Simulation summary

formula; symmetry; functional; calculated band gap of a free layer [eV]
2H-niobium disulfide; -; optB86b-vdW; 0.00
bismuthinite (Bi2S3); Pnma; r²SCAN; 1.71